First-principles data

Si3N4/Al0.25Ga0.75N (polar faces), N dangling bond (backed by two Si) (charge 0; spin moment 1 μB; 3.3 Å into the amorphous Si3N4 from the interface at the metal face (0001) of Al0.25Ga0.75N; nearest its centre are N at 0.0 Å, Si at 1.7 Å and Si at 1.7 Å) in a stack by PBEsol on HSE06 geometries (remark: atoms' shifts narrowly missed their lab check; one small model of the interface) -> initial-state N 1s XPS shift produced by the defect at a single atomic site 0.0 Å from its center 0.35 eV, initial-state Si 2p core-level shift (CLS) in binding energy due to the defect for a single atom at 1.7 Å from its centre (lower in value of 2 inequivalent sites there) -0.16 eV, initial-state Si 2p core-level shift (CLS) in binding energy due to the defect for a single atom at 1.7 Å from its centre (higher in value of 2 inequivalent sites there) -0.08 eV, initial-state N 1s core-level shift (CLS) in binding energy due to the defect for a single atom at 2.6 Å from its centre (lower in value of 2 inequivalent sites there) 0.01 eV, defect-induced N 1s BE shift without final-state effects (mean of 2 atoms 2.6 Å from the defect center, higher signed value of the 2 site types there) 0.14 eV, initial-state Si 2p XPS shift produced by the defect at a single atomic site 2.8 Å from its center 0.00 eV